Simulation summary

Within rev-vdW-DF2, graphene-supported In_2 cluster (lowest-lying isomer found, unreacted with the support) (remark: the same calculation in r2SCAN+rVV10 missed its lab check) is found to have an energy per atom to break the cluster up completely into isolated adatoms on the surface of 0.15 eV, a detachment energy of one atom to an isolated adatom of 0.30 eV and an E_bind per atom, free-atom reference (positive = stable) of 1.05 eV.
the gas-phase dissociation W(C6H6) → W + C6H6 was studied in B2GP-PLYP-D3(BJ)//ωB97X-D3(BJ) (remark: not checked against measurements; a ground state's spin is unsure), where its 0 K bond dissociation energy equals 2.48 eV.